r2SCAN+rVV10 gives triclinic Zr₃N₃I₂Cl₂ (space group P1) a net magnetic moment of 0.00 μB/atom.
PBE linear response, mean field predicts that gamma′-Fe₃PdN (transition: Curie) has a mean-field Curie temperature by linear response of 1230 K.